First-principles data

According to DFT (PBEsol), SrCaMg2O8 (P-1, #2) has a formation energy per atom of -1.88 eV atom⁻¹.
At the r2SCAN meta-GGA level, neutral V_Th in ThTiB4 (Cmmm, #65) (24-atom cell, μi = μi(pure element)) shows an E_form of 5.78 eV.
According to HSE06@PBE, the GeSi3 (110) surface (Cmcm, #63) (slab thickness 12.7 Å, H-passivated) has a conduction band minimum below the vacuum level of 3.46 eV.
At the WC level, the Pb2SSe (110) surface (P4/mmm, #123) (film thickness 12.0 Å) shows a conduction band minimum below the vacuum level of 3.48 eV.
At the DFT (PBEsol) level, Fe2Co2Ni3Pt (I4mm, #107) shows a net magnetic moment μ of 1.34 μB per atom.
According to r2SCAN meta-GGA, the (111) surface of TaRu3 (Pm-3m) (8.9 Å film) has a work function Φ of 4.74 eV.
At the DFT (PBEsol) level, Re18SeN5 (P2, #3) (middle pair) (remark: doubtful) shows a pair association energy (negative favors association) of -0.495 eV.
At the r²SCAN+D4 level, a 2D form of 6H-cadmium iodide (P3m1, #156) (4 monolayers) shows a conduction band minimum below the vacuum level of 3.87 eV.